transition-state theory on rev-vdW-DF2//r2SCAN+rVV10 predicts that the reaction Mo(MeCp)(CO)2(NO) → Mo(MeCp)(CO)(NO)* + CO (Mo(MeCp)(CO)2(NO) = dicarbonyl(methylcyclopentadienyl)(nitrosyl)molybdenum) at a full inhibitor layer of acetic acid (bound by AcOH + OH* → C2H3O2* + H2O; 3.4 per nm²), less one molecule per cell, on amorphous SiO$_{2}$ with 4.1×10¹⁴ OH/cm² (1.45 nm² supercell, gas pressure 10 Pa) (remark: not checked against measurements; an unconfirmed saddle; one patch of a glass that a learned potential made; the slab has a lower form; with estimated vibrations) has a base-10 logarithm of the per-site net rate in s⁻¹ at 150 °C, assuming no competing reactions of -16.8, a base-10 logarithm of the per-site net rate in s⁻¹ at 250 °C, assuming no competing reactions of -14.0 and a base-10 logarithm of the per-site net rate in s⁻¹ at 350 °C, assuming no competing reactions of -12.1. HSE06-D3(BJ)//r2SCAN+rVV10 predicts that the reaction O-H* + Mo(cht)(CO)3 → O-Mo(CO)3(cht·H)* (Mo(cht)(CO)3 = tricarbonyl(cycloheptatriene)molybdenum) on monoclinic ZrO$_{2}$(-111), hydroxylated (4.5 bridging OH per nm²) (surface cell area 1.33 nm²) (remark: r2SCAN+rVV10 missed its lab check on barriers; a lower, reacted state exists; includes a rearrangement of the surface) has an activation barrier from the adsorbed state of 0.80 eV. transition-state theory on HSE06-D3(BJ)//r2SCAN+rVV10 gives HfCl4 adsorbed on a full inhibitor layer of butanoic acid (bound by nPrCOOH + OH* → C4H7O2* + H2O; 5.0 per nm²) on amorphous HfO$_{2}$ with 6.7×10¹⁴ OH/cm² (surface cell area 1.19 nm²) (remark: not checked against measurements; one patch of a glass that a learned potential made; with estimated vibrations) a 150 °C rate constant for desorption as the intact molecule, as log10(k/s⁻¹) of 11.2, a 250 °C rate constant for desorption as the intact molecule, as log10(k/s⁻¹) of 12.3 and a 350 °C rate constant for desorption as the intact molecule, as log10(k/s⁻¹) of 12.9. RPBE//r2SCAN+rVV10 predicts that dichlorodimethylsilane adsorbed on Cu(111) (clean surface) (surface cell area 0.88 nm²) (remark: not checked against measurements) has a molecular adsorption energy (negative if bound) of 0.41 eV. transition-state theory on rev-vdW-DF2//r2SCAN+rVV10 gives bis(ethylcyclopentadienyl)ruthenium adsorbed on a full inhibitor layer of (dimethylamino)dimethyl(octyl)silane (bound by SiMe2(nOct)(NMe2) → SiC12H28N* + ½ H2; 1.1 per nm²) on TiN (100), bare (1.78 nm² supercell, gas pressure 10 Pa) (remark: not checked against measurements; its electronic state is in doubt; with estimated vibrations) a log10(equilibrium coverage) of the molecularly adsorbed species at 250 °C, as a fraction of sites and with reactions neglected of -10.0. HSE06-D3(BJ)//r2SCAN+rVV10 gives (cyclopentadienyl)tris(dimethylamido)hafnium adsorbed on a full inhibitor layer of octylphosphonic acid (bound by OctPO3H2 + NH2* → PC8H18O3* + NH3; 4.3 per nm²), less one molecule per cell, on a-Si$_{3}$N$_{4}$ surface bearing 4.3 NH$_{2}$ groups and 4.3 NH groups per nm² (surface cell area 1.16 nm²) (remark: not checked against measurements; one patch of a glass that a learned potential made; the reference layer relaxed to a lower form; the slab has a lower form) a molecular adsorption energy (negative if bound) of -0.69 eV. r2SCAN+rVV10 gives a full inhibitor layer of (tert-butyl)(dimethylamino)dimethylsilane (bound by SiMe2(tBu)(NMe2) → SiC8H20N* + ½ H2) on W(110) (clean surface) (2.0 molecules per nm² in a 1.48 nm² surface cell) (remark: its electronic state is in doubt) a diameter of the largest hole left once the weakest-bound molecule is removed of 6.4 angstrom, a vdW surface coverage fraction of 0.94, a largest opening diameter of 1.2 angstrom and an average adsorbate height above the surface (to the top atom of each molecule) of 6.9 angstrom. transition-state theory on r2SCAN+rVV10 gives MoO2Cl2 adsorbed on a full inhibitor layer of bis(dimethylamino)dimethylsilane (bound by SiMe2(NMe2)2 → SiC4H12N* + C2H6N*; 1.3 per nm²) on bare C54-phase TiSi$_{2}$(001) (1.57 nm² supercell, gas pressure 10 Pa) (remark: not checked against measurements; the slab has a lower form; with estimated vibrations) a log10(equilibrium coverage) of the molecularly adsorbed species at 400 °C, as a fraction of sites and with reactions neglected of 0.0. transition-state theory on rev-vdW-DF2//r2SCAN+rVV10 (no better than guessing on published processes) gives the initial uptake of MoO2Cl2 with no inhibitor on Ge(100)-(2×1):H with one H per dimer atom versus amorphous HfO$_{2}$ with 6.7 OH nm⁻² (gas-phase precursor at a pressure of 10 Pa) (remark: this method missed its lab check on sticking probabilities; first steps on ideal surfaces, not a film's selectivity; one patch of a glass that a learned potential made; the limits are for a further step that takes 1 s or no time; this approach missed its lab check on selectivity) a lower-limit uptake-rate ratio of hydrogen-passivated germanium to HfO$_{2}$ at 250 °C (log10 scale) of -10.7, a lower-limit uptake-rate ratio of hydrogen-passivated germanium to HfO$_{2}$ at 400 °C (log10 scale) of -9.0, a lower-limit uptake-rate ratio of hydrogen-passivated germanium to HfO$_{2}$ at 550 °C (log10 scale) of -7.6, an upper-bound log10 relative uptake rate on H-passivated Ge with respect to HfO$_{2}$ at 250 °C of -8.3, an upper-bound log10 relative uptake rate on H-passivated Ge with respect to HfO$_{2}$ at 400 °C of -7.3 and an upper-bound log10 relative uptake rate on H-passivated Ge with respect to HfO$_{2}$ at 550 °C of -6.4. r2SCAN+rVV10 gives the reaction C7H18NSi* + H2 → SiMe3(NEt2) + H* at a full inhibitor layer of (diethylamino)trimethylsilane (bound by SiMe3(NEt2) → SiC7H18N* + ½ H2; 1.9 per nm²) on Ru(0001) (clean surface) (surface cell area 1.57 nm²) (remark: this method missed its lab check on layers' densities and losses; includes a rearrangement of the surface; the adsorbed molecule has a nearly broken bond; the saddle covers only part of the step) an activation barrier from the adsorbed state of 0.07 eV. r2SCAN+rVV10 gives the reaction CoCp(CO)2 → Co(C5H5)(CO)* + CO* (CoCp(CO)2 = dicarbonyl(cyclopentadienyl)cobalt) on Mo(110) (clean surface) (surface cell area 1.12 nm²) (remark: this method missed its lab check on barriers) a transition-state energy referenced to the reactants at infinite separation of -4.26 eV. HSE06-D3(BJ)//r2SCAN+rVV10 gives the reaction O-H* + Ru(dmbd)(CO)3 → O-Ru(CO)3(dmbd·H)* (Ru(dmbd)(CO)3 = tricarbonyl(2,3-dimethylbutadiene)ruthenium) on hydroxylated w-ZnO(0001) with 5.6 bridging OH nm⁻² (surface cell area 1.08 nm²) (remark: not checked against measurements; the polar slab has an unscreened field) an adsorbed-product state energy with respect to the isolated reactants (with annealing of the surface) of -0.88 eV.